DFT results

Crystal  Symmetry  Theory  Remark  d ln μ/d ln V of the magnetic moment μ  Modulus of hydrostatic compression [GPa]  experiment
Tb  R-3m  DFT (r2SCAN)  4f moments left out  1.26  39.1  Tb (α, close-packed hexagonal, P63/mmc): bulk modulus = 38.7 GPa (300 K)
orthorhombic CuCo2Ge2  Pmma, No. 51  DFT (r2SCAN)  -  3.50  173  -
tetragonal NiV2Ge  P4/mmm, No. 123  DFT (r2SCAN)  -  2.67  169  -
Sc5Ru  C2/m  DFT (r2SCAN)  -  0.74  65.9  -
cubic FeMn2Ge  F-43m, No. 216  DFT (r2SCAN)  -  1.13  104  -
CrRh2Se4  C2/m  DFT (r2SCAN)  -  0.59  74.3  -
orthorhombic In3Nb2Ti3  Immm, No. 71  DFT (r2SCAN)  -  1.55  115  -
tetragonal CrFeCuS4  P4_122, No. 91  DFT (r2SCAN)  -  1.10  95.1  -